When NbSi2 (P6222) is measured, the work function is 4.18 eV (298 K). According to r2SCAN, the (110) surface of C11b NbSi₂ has a work function of 3.89 eV.
According to r2SCAN, the (0001) surface of Zr₅Sn₃ [P6₃/mcm, #193] has a work function of 3.26 eV.
Measurements on Ta (Im-3m) find a work function of 4.12 eV (mean of several measurements). According to r2SCAN, the (301) surface of tetragonal Ta [P4₂/mnm, #136] has a work function of 3.86 eV.
At the r2SCAN level, the (100) surface of Mn₂Ni [Pnma, #62] shows a work function of 4.10 eV.
At the r2SCAN level, the (011̄5) surface of LaMg₂Ni₉ [R3̄m, #166] shows a work function of 3.67 eV.
At the r2SCAN level, the (100) surface of Zr₆Sn₂O [P4/mnc, #128] shows a work function of 3.33 eV.
According to RPBE, the (100) surface of In₂Sn₅Bi₂ [C2/m, #12] has a work function of 3.74 eV.
According to r2SCAN, the (201̄) surface of Hf₃TiN [C2/m, #12] has a work function of 3.14 eV.
According to r2SCAN, the (11-23) surface of TiIrZn [P63/mmc] has a work function of 4.02 eV.
At the r2SCAN level, the (001) surface of CeCo₂Si₂ [I4/mmm, #139] shows a work function of 2.34 eV.
According to r2SCAN, the (111) surface of TaMo [Cmmm, #65] has a work function of 4.68 eV.
According to r2SCAN, the (001) surface of ThPd [Pnma, #62] has a work function of 3.10 eV.
At the r2SCAN level, the (110) surface of Zr₃S [P4₂/n, #86] shows a work function of 3.13 eV.
At the r2SCAN level, the (101) surface of CaPdSb [Pnma, #62] shows a work function of 3.11 eV.
At the r2SCAN level, the (303̄1) surface of SrPt₃Cu₂ [P6/mmm, #191] shows a work function of 4.11 eV.
At the r2SCAN level, the (31-1) surface of Ta2CoSi2 [C2/m] shows a work function of 4.44 eV.
At the r2SCAN level, the (101) surface of PrNiGe [Pnma, #62] (non-spin-polarized) shows a work function of 2.49 eV.
According to r2SCAN+rVV10, the (110) surface of BaAu₂Bi₄ [P4₂/mnm, #136] has a work function of 4.20 eV.
According to r2SCAN, the (0001) surface of PtAg₆ [R3̄m, #166] has a work function of 4.01 eV.
At the r2SCAN level, the (310) surface of Sc3HfTa2N6 [Cmcm] shows a work function of 3.24 eV.
According to r2SCAN, the (21̄1̄2) surface of La₆Ir₂Pt [P3̄1m, #162] has a work function of 2.81 eV.
According to r2SCAN, the (102) surface of HfCuSi₂ [P4/nmm, #129] has a work function of 4.50 eV.
As measured, NbB2 (P6/mmm) has a work function of 4.07 eV (298 K). At the r2SCAN level, the (11-22) surface of AlB2-type NbB2 [P6/mmm] shows a work function of 4.32 eV.
At the r2SCAN level, the (11-1) surface of Nd5Ir2 [C2/c] shows a work function of 2.78 eV.